Calculated properties

Compound	Symmetry	Case	Method	Cell volume per atom [Å3/atom]
TaMoN₂	P6₃/mmc, hexagonal	+0.75% biaxial strain in the (10-10) plane	PBE	11
NbMoTe₄	P6̄m2, hexagonal	+2.4% biaxial strain in the (0001) plane	rev-vdW-DF2	27